Computed values

[HSE06] RbTlLaInO₄ (P2/m): ΔE_mix vs. P2/m Rb₂LaInO₄ and P2/m Tl₂LaInO₄ = 1.361 meV per atom
[HISS] Sc₂RuCo (P4/mmm), (110) surface plane, slab thickness = 8.8 Å (remark: doubtful: it includes the strain energy of another functional's geometry): specific surface energy = 2.29 J/m²
[PBEsol] Ag3AsS4 (Pmn21), (100) surface, 7.7 Å film: specific surface energy = 0.30 J/m²
[r²SCAN] MgCd₅STe₅ (P3m1), neutral tellurium monovacancy (VTe) (site 4 of 5), 36-atom host supercell: calculated largest gap near EF = 0.970 eV, calculated HOMO-LUMO gap = 0.970 eV
[PET-OMat-S (machine-learned potential)] Mg4La2PtAg (Amm2): shear modulus (VRH average) = 20.67 GPa, Young's modulus (Voigt–Reuss–Hill average) = 54.74 GPa, Poisson's ratio (Voigt–Reuss–Hill average) = 0.324, longitudinal acoustic velocity (polycrystalline average) = 3.718 km/s, isotropic aggregate VS = 1.895 km/s, Debye temperature ΘD from the average sound velocity = 217.8 K
[HSE06] Al3InPAsSb2 (Amm2): cell volume per atom = 26.6 Å^3/atom
[r²SCAN] ordered Ga₀.₈Al₀.₂Sb (I4̄m2), neutral antisite antimony on the aluminum sublattice (SbAl), 50-atom host supercell: average outward displacement of the defect's nearest neighbors = 0.256 Å, maximum host-atom displacement Δr_max = 0.257 Å
[HSE06] Sr2Ag2Ge (C2/c), (010) surface, 8.9 Å film: density of states N(E) averaged over approximately EF ± 0.2 eV = 0.360 states/eV per atom
[r²SCAN+rVV10] ZrPdTe4 (P-3m1): lattice parameter a = 4.007 Å, unit-cell parameter c = 12.12 Å
[r²SCAN+rVV10] Hf2ZrNi4Si4 (C2/m): density of states N(E) averaged over approximately EF ± 0.4 eV = 0.342 states/eV per atom
[PBEsol] Fe₂AlCd₁₁ (Cm): density of states N(E) averaged over approximately EF ± 0.4 eV = 0.566 states/eV per atom, near-EF spin polarization = -44.96 %, maximum site-projected spin moment = 2.221 μ_B, ΔE_mix vs. Cmcm FeAl₆ and Cmcm FeCd₆ = 25.79 meV per atom
[HSEsol+SOC] RhPt₂Ni₂Al₅ (P4/mmm), (110) surface plane, slab thickness = 4.2 Å (remark: doubtful: it includes the strain energy of another functional's geometry): specific surface energy = 1.83 J/m²
[HSE06] Y₃InO (P6₃/mmc): density of states N(E) averaged over approximately EF ± 0.4 eV = 0.745 states/eV per atom
[r²SCAN+SOC] La3Pt2Cu2Ge4 (Immm), neutral La vacancy (14-fold site), 33-atom cell: density of states N(E) averaged over approximately EF ± 0.4 eV = 0.575 states/eV per atom
[LDA] GaAlS3, neutral S vacancy (next to 3 Al and 1 Ga) in a sheet, 20-atom cell, from the pure elements (remark: doubtful: it includes the strain energy of another functional's geometry): formation energy = 2.88 eV
[HSE06] Y₄PdCu₂Zn (R3̄m), (112̄0) surface plane, slab thickness = 9.8 Å (remark: doubtful: it includes the strain energy of another functional's geometry): specific surface energy = 1.12 J/m²
[r²SCAN+SOC] LiAuP₂ (C2/m), (010) surface plane, slab thickness = 11.3 Å (remark: doubtful: it includes the strain energy of another functional's geometry): specific surface energy = 0.83 J/m²
[PBEsol] IrInO4 (I41md), (110) surface, 4.6 Å film: ionisation energy = 6.35 eV
[r²SCAN] TaIrCoAl (P4mm): lattice parameter a = 2.851 Å, unit-cell parameter c = 6.711 Å
[HSE06] PdPtGe (P6₃mc), (101̄0) surface plane, slab thickness = 3.5 Å: calculated band gap = 0.00 eV
[SevenNet-l3i5 (machine-learned potential)] YCuSnS₃ (Ama2), magnesium incorporated on the copper sublattice (MgCu), substitution level 1/6: substitutional energy = -1.33 eV
[r²SCAN] YScInAl (P4mm): density of states N(E) averaged over approximately EF ± 0.4 eV = 0.561 states/eV per atom
[r²SCAN] Ta6GaSb (Pm-3), neutral Ta vacancy, 32-atom cell, from the pure elements: formation energy = 2.09 eV
[SOGGA] NiAl (I4₁/amd), neutral interstitial oxygen atom (Oᵢ), 36-atom cell, Ni-rich growth conditions (remark: doubtful: it includes the strain energy of another functional's geometry): formation energy = -0.56 eV